Calculations on Ag3Cu7 [P4mm] with HSE06 hybrid DFT yield a calculated band gap Eg of 0.00 eV.
With r2SCAN+SOC, we obtain for TiHf2NbC4 [R3m] a calculated band gap Eg of 0.00 eV.
With r2SCAN meta-GGA, we obtain for the (110) surface of CaZn [Pm-3m] (15.3 Å film) a calculated band gap Eg of 0.00 eV.
Calculations on a film with its surfaces parallel to the (311) planes of Li2O (thickness ≈ 14 Å, Cu substituted for the outermost Li) with HSEsol yield a calculated band gap Eg of 3.12 eV.
Calculations on CuS2C2O6F6 [P-1] with rVV10 yield a calculated band gap Eg of 0.33 eV.
Calculations on Ca2Ni [Cmcm] with HSE06 hybrid DFT yield a calculated band gap Eg of 0.00 eV.
Calculations on the (11-20) surface of Rh2Co3Ni [P3m1] (d_slab = 7.7 Å) with HSE06 hybrid DFT yield a calculated band gap Eg of 0.00 eV.
With HISS+SOC, we obtain for the (001) surface of Ni2SnSb [Pmmn] (d_slab = 13.5 Å) a calculated band gap Eg of 0.00 eV.
Calculations on the (100) surface of CaScTiPt2 [I-4m2] (d_slab = 8.7 Å) with HISS yield a calculated band gap Eg of 0.00 eV.
With GGA-PBEsol, we obtain for the (010) surface of RhPd5 [Cmmm] (d_slab = 5.8 Å) a calculated band gap Eg of 0.00 eV.
Calculations on the (110) surface of GdRhSi [Pnma] (d_slab = 3.7 Å) with HISS yield a calculated band gap Eg of 0.00 eV.
Calculations on TaV2Ge6 [C222] with HSE06 hybrid DFT yield a calculated band gap Eg of 0.00 eV.
With HSE06 hybrid DFT, we obtain for ordered Hg0.2Zn0.8Te [Imm2] a calculated band gap Eg of 1.52 eV.
Calculations on the (11-20) surface of LaNiGa [P6_3/mmc] (d_slab = 8.5 Å) with HSE06 hybrid DFT yield a calculated band gap Eg of 0.00 eV.
Calculations on the (001) surface of SbP5 [P2_1/m] (d_slab = 5.4 Å) with r2SCAN+SOC yield a calculated band gap Eg of 0.73 eV.
Calculations on the (0001) surface of Mg2Sc2Ag3 [R-3m] (d_slab = 14.2 Å) with vdW-DF yield a calculated band gap Eg of 0.00 eV.
Calculations on a film with its surfaces parallel to the (111) planes of Ir6Al2B (ca. 9 Å thick, in the ordered crystal's own setting, outermost Al sites occupied by In) with HSE06 hybrid DFT yield a calculated band gap Eg of 0.00 eV.
Calculations on the (010) surface of ordered Tl2S0.5Se0.5 [C2/m] (d_slab = 6.5 Å) with r2SCAN meta-GGA yield a calculated band gap Eg of 0.96 eV.
Calculations on the (10-10) surface of GaAl2As3 [P63mc] (10.4 Å film) with GW (G0W0 from r2SCAN) yield a calculated band gap Eg of 2.21 eV.
With HSE06 hybrid DFT, we obtain for WRu6Al5 [Cmmm] a calculated band gap Eg of 0.00 eV.
With HSE06 hybrid DFT, we obtain for WCo5Pt6 [Cmmm] a calculated band gap Eg of 0.00 eV.
Calculations on La2Pt2In [P4/mbm] with HSE03 yield a calculated band gap Eg of 0.00 eV.
With HSE06 hybrid DFT, we obtain for the (010) surface of Cs2Ge3Te5 [C2/m] (d_slab = 4.3 Å) a calculated band gap Eg of 1.10 eV.
With GGA-PBEsol, we obtain for Mg3BN3 [P6_3/m] a calculated band gap Eg of 2.04 eV.
Calculations on Ti2CPb [C2/m] with HSE06 hybrid DFT yield a calculated band gap Eg of 0.00 eV.
With GGA-PBEsol, we obtain for Rh3NiAl4 [P4/mmm] a calculated band gap Eg of 0.00 eV.
Calculations on a film with its surfaces parallel to the (001) planes of WAl (thickness ≈ 11 Å, Si substituted for the outermost Al) with DFT-LDA yield a calculated band gap Eg of 0.00 eV.
With GGA-PBEsol, we obtain for Ag2HgSI2 [Cmc2_1] a calculated band gap Eg of 1.11 eV.
Calculations on the (110) surface of La2YNi [P4mm] (d_slab = 7.4 Å) with HSE06 hybrid DFT yield a calculated band gap Eg of 0.00 eV.
With OFR2, we obtain for CoGa2Al6 [Immm] a calculated band gap Eg of 0.00 eV.
Calculations on a film with its surfaces parallel to the (001) planes of Ni4ZnO5 (approximately 7 Å thick, {110} in cubic notation, with cobalt replacing the outermost nickel) with TM yield a calculated band gap Eg of 0.00 eV.
With GGA-PBEsol, we obtain for the (100) surface of YIrSi3 [I4mm] (d_slab = 8.3 Å) a calculated band gap Eg of 0.00 eV.